We ran LDA on Na3SrNb4O12 in Im-3 and found that its spin-fluctuation repulsion μs is 0.08. When Sc2TiAl6 in I41/amd is calculated with LDA, the spin-fluctuation repulsion μs is 0.26.